Calculated properties

Task: estimate the HSE06 result for an O vacancy near the SiO2/4H-SiC(1-100) interface (z = 5.5 Å into a-SiO2 (z = 0 at interface 1), bonding neighbors: 2 Si) (remark: one site in one model; a metastable level; this method missed its lab check).
Answer: trap energy E_T − E_V for the +1/0 transition, with respect to the a-SiO2 valence band 2.54 eV and trap depth below the conduction band of amorphous SiO2, +1/0 transition 4.93 eV

Task: estimate the HSE06 result for interstitial H near the interface of nitrided SiO2 on Si(110) (5.1 Å inside a-SiO2 from interface 2, coordinated by 1 O (q = +1) or 1 Si (q = -1)) (remark: one site in one model; one charge is only metastable; its depth differs with its charge; this method missed its lab check).
Answer: trap energy E_T − E_V for the 0/-1 transition, with respect to the a-SiO2 valence band 3.40 eV and trap depth below the conduction band of amorphous SiO2, 0/-1 transition 4.07 eV

Task: estimate the HSE06 result for interstitial H near the orthorhombic Hf0.5Zr0.5O2(100)/amorphous SiO2 interface (2.3 Å from interface 1 on the orthorhombic Hf0.5Zr0.5O2 side, q = +1: bonded to 1 O, q = -1: bonded to 1 Si) (remark: one site in one model; a metastable level; the H stays a proton, with its electrons on the stack's own atoms; its depth differs with its charge; this method missed its lab check).
Answer: trap energy E_T − E_V for the 0/-1 transition, with respect to the a-SiO2 valence band 2.35 eV and trap depth below the conduction band of amorphous SiO2, 0/-1 transition 5.12 eV

Task: estimate the HSE06 result for a silicon vacancy near the interface between SiO2 and Si0.75Ge0.25(110) strained to the Si lattice (d_int = 0.8 Å in Si0.75Ge0.25 (interface #2), 1NN shell: 1 O, 3 Si) (remark: one site in one model; one charge is only metastable; includes a wider rearrangement of the stack; its rebonding leaves an atom further out short of a bond; not converged with the cell's size; this method missed its lab check).
Answer: trap energy E_T − E_V for the +2/0 transition, with respect to the a-SiO2 valence band 3.19 eV, trap depth below the conduction band of amorphous SiO2, +2/0 transition 4.28 eV, (+1/0) charge transition level above the VBM of Si0.75Ge0.25 -0.94 eV, depth of the (+1/0) level below the Si0.75Ge0.25 conduction band minimum 1.84 eV, trap energy E_T − E_V for the +1/0 transition, with respect to the a-SiO2 valence band 2.93 eV and trap depth below the conduction band of amorphous SiO2, +1/0 transition 4.55 eV